crystal & symmetry & functional & result \\
\hline
BiFe$_2$AsO$_6$ & Cmc2$_1$, No. 36 & r²SCAN+U & maximum altermagnetic spin splitting 0.25 eV; average altermagnetic spin splitting 0.071 eV; energy gain of the most stable altermagnetic configuration over the lowest non-altermagnetic one 0.7 meV per magnetic atom \\
K$_2$Nd$_2$OTe$_2$ & I4/mmm, No. 139 & r2SCAN & volume per atom 31.0 Å³/atom \\
VCoB$_4$ & P6/mmm, No. 191 & r2SCAN & shear modulus 170 GPa; Young's modulus of elasticity 426 GPa \\
V$_2$MoO$_8$ & C2/m, No. 12 & HSE06 & calculated band-gap energy 0.82 eV \\